Calculated properties

Task: estimate the r2SCAN result for a Cl dopant on a Se site (ClSe) in CdInAlSe$_{4}$ (I$\bar{4}$) (1 of 20 replaced).
Answer: ΔE$_{sub}$ 0.36 eV

Task: estimate the SOGGA result for V substituting for Ti (site 2 of 2) in TiTaC2 (P2/m) (1 in 6) (remark: doubtful: it includes the strain energy of another functional's geometry).
Answer: ΔE$_{sub}$ 1.20 eV

Q: What does r2SCAN+rVV10 give for a Ga dopant on a Cd site (GaCd) in Pb$_{3}$CdSSe$_{3}$ (P1) (1 of 4 replaced) (remark: doubtful: it includes the strain energy of another functional's geometry)?
A: The ΔE$_{sub}$ is 1.11 eV.

Task: estimate the MS1 result for Ag substituting for Cu in MgPd9Cu2 (P4/mmm) (1 in 8) (remark: doubtful: it includes the strain energy of another functional's geometry).
Answer: ΔE$_{sub}$ 0.28 eV

Task: estimate the MACE-MPA-0 (machine-learned potential) result for an As dopant on a Se site (AsSe) (site 3 of 3) in ordered CdSe$_{0.75}$Te$_{0.25}$ (Pm) (1 of 12 replaced).
Answer: ΔE$_{sub}$ 1.20 eV

Task: estimate the r2SCAN result for a Mg dopant on a Cu site (MgCu) in SrCuTaS$_{4}$ (P2$_{1}$/m) (1 of 4 replaced).
Answer: ΔE$_{sub}$ -0.44 eV

Task: estimate the MS-B86bl result for In substituting for Zn (site 2 of 2) in CdHgZnTe3 (P3m1) (1 in 8) (remark: doubtful: it includes the strain energy of another functional's geometry).
Answer: ΔE$_{sub}$ 0.58 eV

Q: What does PBEsol give for a Co dopant on a Ni site (CoNi) in LaZr$_{2}$NiN$_{4}$ (Cmcm) (1 of 4 replaced)?
A: The ΔE$_{sub}$ is -0.03 eV.

Task: estimate the r2SCAN result for a Se dopant on an O site (SeO) (4-fold site) in orthorhombic CaGeO$_{3}$ perovskite (1 of 24 replaced).
Answer: ΔE$_{sub}$ 6.36 eV

Task: estimate the PET-OMat-S (machine-learned potential) result for a vanadium dopant on an Au site in purple plague (AuAl$_{2}$) (Fm$\bar{3}$m) (1 of 8 replaced).
Answer: ΔE$_{sub}$ 2.57 eV

Task: estimate the LDA result for a Si dopant on a C site (SiC) (next to 2 Ge and 2 Sn) in ordered Sn$_{0.5}$Ge$_{2.5}$C (Cm) (1 of 8 replaced) (remark: doubtful: it includes the strain energy of another functional's geometry).
Answer: ΔE$_{sub}$ -0.83 eV

Q: What does GAM give for a Ni dopant on an Au site (NiAu) in LaAu$_{2}$ZnAl$_{2}$ (C2/m) (1 of 8 replaced) (remark: doubtful: it includes the strain energy of another functional's geometry)?
A: The ΔE$_{sub}$ is -0.05 eV.

Q: What does PBEsol give for an O dopant on a C site (OC) in Nb$_{4}$C$_{2}$SiGe (P$\bar{6}$m2) (1 of 8 replaced)?
A: The ΔE$_{sub}$ is -1.38 eV.

Task: estimate the BEEF-vdW result for an In dopant on a Zn site (InZn) in Cd$_{3}$ZnS$_{3}$Se (Cm) (1 of 4 replaced) (remark: doubtful: it includes the strain energy of another functional's geometry).
Answer: ΔE$_{sub}$ 0.98 eV

Q: What does MACE-MPA-0+D3(BJ) (machine-learned potential) give for a Sn dopant on a vanadium site (Sn$_{\mathrm{V}}$) in Rb$_{2}$LiVS$_{4}$ (Fddd) (1 of 4 replaced)?
A: The ΔE$_{sub}$ is 2.00 eV.

Task: estimate the MS1 result for a P dopant on a N site (PN) (3-fold site) in Hf$_{3}$N$_{2}$O$_{3}$ (Cmc2$_{1}$) (1 of 8 replaced) (remark: doubtful: it includes the strain energy of another functional's geometry).
Answer: ΔE$_{sub}$ 2.85 eV